compound  symmetry  system  method  result
Pd4S  P-42_1c, No. 114  +1.2% uniaxial strain parallel to [100]  GGA-PBEsol  average DOS within approximately ±0.2 eV of the Fermi level 0.517 states/eV per atom; E_strain 1.042 meV per atom; uniaxial stress σ (positive in tension) 1.903 GPa
Cu2ScMg  P6_3/mmc, No. 194  using the MgLaCu2 cell parameters  GGA-PBEsol  average DOS within approximately ±0.2 eV of the Fermi level 0.864 states/eV per atom
Ga2NAs  R3m  at 6 GPa  DFT-LDA  average DOS within approximately ±0.2 eV of the Fermi level 0.133 states/eV per atom
Mo2VHf2  R-3m, No. 166  -  AM05  average DOS within approximately ±0.2 eV of the Fermi level 1.112 states/eV per atom